First-principles data

Q: What does DFT-r2SCAN give for C at the Si position (CSi) in alpha-quartz SiO2 (space group P3221) (ground-state structure at each charge state q) (remark: not checked against measurements)?
A: The lowest eigenvalue of the elastic dipole tensor in charge state 0 (positive for lattice expansion) is -9.3 eV, the second-largest principal component of the elastic dipole tensor for charge state 0 (positive if the defect expands the lattice) is -7.4 eV and the elastic dipole tensor, max. principal value (q = 0, > 0 for expansion) is -3.5 eV.

Task: estimate the DFT-r2SCAN result for N at the O position (NO) in baddeleyite (ZrO2) (ground-state structure at each charge state q) (remark: not checked against measurements).
Answer: min eig(Pij), elastic dipole tensor, q = -1, EF − E_VBM = 0 (positive for expansion) 1.2 eV, intermediate principal double-force moment of the defect (elastic dipole, positive = expansive), charge -1, Fermi level at the top of the valence band 1.8 eV and largest principal value of the elastic dipole tensor in charge state -1 with the Fermi level at the VBM (positive for lattice expansion) 6.2 eV

Q: What does DFT-HSE06 give for a Zn interstitial defect (Zn_i) in bixbyite In2O3 (in the lowest-energy configuration along its migration path) (remark: not checked against measurements)?
A: The min eig(Pij), elastic dipole tensor, q = +2, EF − E_VBM = 0 (positive for expansion) is 7.4 eV, the intermediate principal double-force moment of the defect (elastic dipole, positive = expansive), charge +2, Fermi level at the top of the valence band is 7.4 eV and the largest principal value of the elastic dipole tensor in charge state +2 with the Fermi level at the VBM (positive for lattice expansion) is 11.6 eV.

Task: estimate the DFT-HSE06 result for a C–F defect pair (C_i–F_i) in Si (ground-state structure at each charge state q).
Answer: lowest eigenvalue of the elastic dipole tensor in charge state 0 (positive for lattice expansion) 0.7 eV, second-largest principal component of the elastic dipole tensor for charge state 0 (positive if the defect expands the lattice) 9.3 eV and elastic dipole tensor, max. principal value (q = 0, > 0 for expansion) 18.6 eV

Q: What does DD-r2SCAN give for a B–Si defect pair (BSi–SiN) in β-Si3N4 (ground-state structure at each charge state q) (remark: the supercell may bias an open shell's anisotropy; not checked against measurements)?
A: The min eig(Pij), elastic dipole tensor, q = +1, EF − E_VBM = 0 (positive for expansion) is -11.8 eV, the intermediate principal double-force moment of the defect (elastic dipole, positive = expansive), charge +1, Fermi level at the top of the valence band is 19.0 eV and the largest principal value of the elastic dipole tensor in charge state +1 with the Fermi level at the VBM (positive for lattice expansion) is 22.8 eV.

Task: estimate the DD-r2SCAN result for an O–Si defect pair (ON–SiAl) in AlN (aluminum nitride) (ground-state structure at each charge state q) (remark: not checked against measurements).
Answer: lowest eigenvalue of the elastic dipole tensor in charge state 0 (positive for lattice expansion) -1.6 eV, second-largest principal component of the elastic dipole tensor for charge state 0 (positive if the defect expands the lattice) -1.5 eV and elastic dipole tensor, max. principal value (q = 0, > 0 for expansion) 12.8 eV

Q: What does DD-r2SCAN give for Al on Hf's site next to interstitial Li in monoclinic HfO2 (space group P21/c) (in its lowest form at each charge) (remark: the supercell may bias an open shell's anisotropy; not checked against measurements)?
A: The min eig(Pij), elastic dipole tensor, q = +1, EF − E_VBM = 0 (positive for expansion) is -8.0 eV, the intermediate principal double-force moment of the defect (elastic dipole, positive = expansive), charge +1, Fermi level at the top of the valence band is -3.1 eV and the largest principal value of the elastic dipole tensor in charge state +1 with the Fermi level at the VBM (positive for lattice expansion) is 2.6 eV.

Q: What does DFT-r2SCAN give for N on O's site next to interstitial F in InGaZnO4 (space group P2/m) (with its cations ordered, in its lowest form at each charge) (remark: the pair may not be bound; the supercell may bias an open shell's anisotropy; not checked against measurements)?
A: The min eig(Pij), elastic dipole tensor, q = -1, EF − E_VBM = 0 (positive for expansion) is 4.2 eV, the intermediate principal double-force moment of the defect (elastic dipole, positive = expansive), charge -1, Fermi level at the top of the valence band is 10.0 eV and the largest principal value of the elastic dipole tensor in charge state -1 with the Fermi level at the VBM (positive for lattice expansion) is 14.2 eV.

Task: estimate the RPBE result for a Zr–vacancy defect pair (ZrRh–VRh) in Rh (in the lowest-energy configuration along its migration path) (remark: the same calculation in PBEsol missed its lab check).
Answer: lowest eigenvalue of the elastic dipole tensor (positive for lattice expansion) -1.0 eV, middle principal value of the elastic dipole tensor Pij (positive = expands the crystal) 2.8 eV and largest eigenvalue of the defect force-dipole tensor (positive when the defect expands the lattice) 4.0 eV

Q: What does DFT-HSE06 give for Rh at the Si position (RhSi) in 4H-SiC (ground-state structure at each charge state q) (remark: not checked against measurements)?
A: The lowest eigenvalue of the elastic dipole tensor in charge state 0 (positive for lattice expansion) is 4.5 eV, the second-largest principal component of the elastic dipole tensor for charge state 0 (positive if the defect expands the lattice) is 4.5 eV and the elastic dipole tensor, max. principal value (q = 0, > 0 for expansion) is 12.8 eV.

Task: estimate the DD-r2SCAN result for Cu at the Al position (CuAl) in α-Al2O3 (space group R-3c) (ground-state structure at each charge state q) (remark: not checked against measurements).
Answer: min eig(Pij), elastic dipole tensor, q = -2, EF − E_VBM = 0 (positive for expansion) 2.7 eV, intermediate principal double-force moment of the defect (elastic dipole, positive = expansive), charge -2, Fermi level at the top of the valence band 23.2 eV and largest principal value of the elastic dipole tensor in charge state -2 with the Fermi level at the VBM (positive for lattice expansion) 23.2 eV

Task: estimate the DFT-r2SCAN result for a Sn–vacancy defect pair (SnLa–VLa) in A-type La2O3 (in the lowest-energy configuration along its migration path) (remark: a rival form or path lies close; depends on the cell's size; not checked against measurements).
Answer: min eig(Pij), elastic dipole tensor, q = -2, EF − E_VBM = 0 (positive for expansion) -5.5 eV, intermediate principal double-force moment of the defect (elastic dipole, positive = expansive), charge -2, Fermi level at the top of the valence band -0.6 eV and largest principal value of the elastic dipole tensor in charge state -2 with the Fermi level at the VBM (positive for lattice expansion) 5.0 eV

Q: What does RPBE give for interstitial O in C54 TiSi2 (space group Fddd) (in the lowest form on its migration path) (remark: a rival form or path lies close; not checked against measurements)?
A: The lowest eigenvalue of the elastic dipole tensor (positive for lattice expansion) is 2.2 eV, the middle principal value of the elastic dipole tensor Pij (positive = expands the crystal) is 8.8 eV and the largest eigenvalue of the defect force-dipole tensor (positive when the defect expands the lattice) is 14.9 eV.

Q: What does DFT-HSE06 give for a Pt interstitial defect (Pt_i) in GaN (gallium nitride) (ground-state structure at each charge state q) (remark: not checked against measurements)?
A: The lowest eigenvalue of the elastic dipole tensor in charge state 0 (positive for lattice expansion) is 24.7 eV, the second-largest principal component of the elastic dipole tensor for charge state 0 (positive if the defect expands the lattice) is 25.2 eV and the elastic dipole tensor, max. principal value (q = 0, > 0 for expansion) is 35.0 eV.

Q: What does DFT-PBEsol give for a Ga interstitial defect (Ga_i) in hafnon (HfSiO4) (in the lowest-energy configuration along its migration path) (remark: not checked against measurements)?
A: The min eig(Pij), elastic dipole tensor, q = +3, EF − E_VBM = 0 (positive for expansion) is 11.6 eV, the intermediate principal double-force moment of the defect (elastic dipole, positive = expansive), charge +3, Fermi level at the top of the valence band is 12.7 eV and the largest principal value of the elastic dipole tensor in charge state +3 with the Fermi level at the VBM (positive for lattice expansion) is 21.6 eV.

Q: What does DD-r2SCAN give for interstitial O in diamond-cubic Ge (space group Fd-3m) (in its lowest form at each charge)?
A: The lowest eigenvalue of the elastic dipole tensor in charge state 0 (positive for lattice expansion) is 2.5 eV, the second-largest principal component of the elastic dipole tensor for charge state 0 (positive if the defect expands the lattice) is 2.6 eV and the elastic dipole tensor, max. principal value (q = 0, > 0 for expansion) is 13.8 eV.